Simulation summary

With r2SCAN+rVV10, we obtain for a surface O atom (bonded to 4 Zr; 3.2 Å below the surface's top heavy atom; one of 6 alike) of hydroxylated monoclinic ZrO2(-111), with 2.3 terminal OH, 2.3 bridging OH and 2.3 H2O per nm² an O-Zr bond length (min) of 2.13 Å and a longest O–Zr bond length of 2.22 Å.